DFT results

- Mg3As2Cl12 [P3]: r²SCAN+rVV10 formation energy -1.6 eV/atom
- triclinic SnTl2S3 [P-1, #2]: r2SCAN formation energy -0.5 eV/atom
- LiAuSe [Fddd]: r²SCAN+rVV10 formation energy -0.7 eV/atom
- monoclinic In4Pd5Tb [C2/m, #12]: PBE formation energy -0.6 eV/atom
- rhombohedral MgK4P2 [R-3m, #166]: r2SCAN formation energy -0.5 eV/atom
- triclinic KSi3AsSe5 [P1, #1]: r2SCAN formation energy -0.6 eV/atom
- tetragonal CrRh2Ge [I4/mmm, #139]: r2SCAN formation energy -0.4 eV/atom
- orthorhombic SnFeO2F2 [Pmn2_1, #31]: r²SCAN+U formation energy -2.2 eV/atom
- rhombohedral SnCuCo4Mn4 [R-3m, #166]: PBE formation energy 0.0 eV/atom
- monoclinic BeGeF4 [P2_1/m, #11]: r²SCAN+rVV10 formation energy -2.8 eV/atom
- monoclinic VP2O7 [Cm, #8]: PBE formation energy -1.9 eV/atom
- monoclinic CdS2O7 [P2_1/c, #14]: r2SCAN formation energy -1.4 eV/atom
- rhombohedral ordered Sr0.5Ca0.5PSe3 [R3, #146]: r²SCAN+rVV10 formation energy -1.0 eV/atom
- orthorhombic Zr2KSe6 [Immm, #71]: r²SCAN+rVV10 formation energy -1.4 eV/atom
- trigonal HfPS2 [P-3m1, #164]: r²SCAN+rVV10 formation energy -1.3 eV/atom
- tetragonal AuAgS [P4_122, #91]: r2SCAN formation energy -0.1 eV/atom
- monoclinic MoGaGdO6 [P2_1, #4]: r2SCAN formation energy -2.6 eV/atom
- hexagonal SnZnSr [P6_3/mmc, #194]: r²SCAN+rVV10 formation energy -0.6 eV/atom
- CrO3 [Ama2]: r²SCAN+rVV10 formation energy -1.7 eV/atom; vs observed: formation enthalpy -589.5 kJ/mol (298.15 K)
- PrPt3B [P4mm]: r2SCAN formation energy -1.0 eV/atom
- hexagonal Mo2Si2N5 [P6_3/mmc, #194]: r2SCAN formation energy -0.9 eV/atom
- Zr2Ti3Sb4Te [P-3m1]: r2SCAN formation energy -0.7 eV/atom
- Zn3As2 [P-4m2], no spin: HSE06 formation energy -0.2 eV/atom; vs observed: Zn3As2 (phase not stated): formation enthalpy -32.2 kcal/mol (298 K)
- tetragonal Ca2Sb [I4/mmm, #139]: PBE formation energy -0.9 eV/atom
- monoclinic NbInCs2Se4 [C2, #5]: r²SCAN+rVV10 formation energy -1.1 eV/atom
- KMo2O6 [P4/mmm]: r2SCAN formation energy -2.1 eV/atom
- Th7B2C3 [Pm]: r2SCAN formation energy -0.3 eV/atom
- BaSbO2(OH)3 [P-1]: r²SCAN+rVV10 formation energy -1.8 eV/atom
- trigonal Pd3Se5Cl [P31m, #157]: r²SCAN+rVV10 formation energy -0.4 eV/atom
- cubic Cr2InO4 [Fd-3m, #227]: r2SCAN formation energy -2.0 eV/atom
- orthorhombic Al4Pt4Nd3 [Immm, #71]: PBE formation energy -1.1 eV/atom
- rhombohedral FeMn3Sc2 [R-3m, #166]: r2SCAN formation energy -0.1 eV/atom